First-principles data

LC-ωPBE-D3(BJ)/SMD//B3LYP-D4 run on the aqueous cleavage of the Si-N bond of SiF3-NHSiH3 (a cluster model of silicon nitride) by NH3, 3 further explicit waters, etchant at 1 mol/L, associative path (remark: this method missed its lab check) finished: ΔG(isolated reactants → Si–N cleavage TS4) at 25 °C = -6.5 kJ/mol, product-complex free energy at 25 °C, referenced to the free reactants = -34.1 kJ/mol
r²SCAN-D4/SMD//B3LYP-D4 run on reaction of SiH2(NH2)-NHSiH3 (H-rich nitride or polysilazane model cluster) with liquid water to break the Si–N bond with the aid of H3PO4, 3 extra explicit H2O, [etchant] = 1 M, associative pathway (remark: this method missed its lab check; in ωB97M-V/SMD it lies below a neighboring minimum, so is no barrier from that side) finished: Gibbs free energy of the fourth transition state (H transfer) relative to the separated reactants at 25 °C = -38.2 kJ/mol